DFT results

PtTi3Si4 (space group #6) was studied in PET-OMat-S (machine-learned potential), where its E_form equals -0.6 eV/atom.
Co3RhRu2Ta2 (space group #12) was studied in GGA-PBE (remark: doubtful: it includes the strain energy of another functional's geometry), where its E_form equals -0.2 eV/atom.
MnCo2Au (space group Pmm2) was studied in GGA-PBEsol (remark: doubtful: it includes the strain energy of another functional's geometry), where its E_form equals 0.2 eV/atom.
Within GGA-PBEsol, OsCu4N4 (space group #215) is found to have an E_form of 0.6 eV/atom.
NiCu3 (space group #221) was studied in GGA-PBE (remark: doubtful: it includes the strain energy of another functional's geometry), where its E_form equals 0.0 eV/atom.
AlGa3Sb2As2 (space group #8) was studied in WC (remark: doubtful: it includes the strain energy of another functional's geometry), where its E_form equals -0.2 eV/atom.
Within SCAN, GeSiCSn (space group R3m) (remark: doubtful: it includes the strain energy of another functional's geometry) is found to have an E_form of 0.3 eV/atom.
Bi3VTaO9 (space group P21) was studied in PBE+U, where its E_form equals -2.3 eV/atom.
Within GGA-PBEsol, MoBaP2O8 (space group #164) is found to have an E_form of -2.4 eV/atom.
Within GGA-PBEsol, TiSiO4 (space group #216) (remark: doubtful: it includes the strain energy of another functional's geometry) is found to have an E_form of -2.9 eV/atom.
Within GGA-PBEsol, SrCuNiAs2 (space group I-4m2) is found to have an E_form of -0.6 eV/atom.
InBN2 (space group #8) was studied in LDA, where its E_form equals -0.3 eV/atom.
InAl4BN6 (space group P3m1) was studied in PET-OMat-S (machine-learned potential), where its E_form equals -0.9 eV/atom.
Within r2SCAN+D3(BJ), AuKS5 (space group #72) (remark: doubtful: it includes the strain energy of another functional's geometry) is found to have an E_form of -0.5 eV/atom.
AlHfC2 (space group #123) was studied in r²SCAN, where its E_form equals -0.2 eV/atom.
Within SCAN, Rb2N2O3S3 (space group #6) (remark: doubtful: it includes the strain energy of another functional's geometry) is found to have an E_form of -0.5 eV/atom.
NiRuTi2Si2 (space group #11) was studied in GGA-PBE, where its E_form equals -0.8 eV/atom.
V2Zr3CN4 (space group #166) was studied in PET-OMat-S (machine-learned potential), where its E_form equals -1.3 eV/atom.
RuZrPb2O6 (space group #225) was studied in r²SCAN, where its E_form equals -1.9 eV/atom.
Within PBE+U, In2Eu2O2S3 (space group #12) is found to have an E_form of -1.9 eV/atom.
Pt4MoW6Nb (space group #6) was studied in LAK (remark: doubtful: it includes the strain energy of another functional's geometry), where its E_form equals 0.0 eV/atom.
Within GGA-PBEsol, tetragonal β-Bi2O3 is found to have an E_form of -1.3 eV/atom. When Bi2O3 (α (bismite), P21/c) is measured, the formation enthalpy is -1.1896 eV/atom (298 K).
Within GGA-PBEsol, Al8C3Si3 (space group #8) is found to have an E_form of 0.1 eV/atom.
Within GGA-PBEsol, Be2CaSb2 (space group #164) is found to have an E_form of -0.3 eV/atom.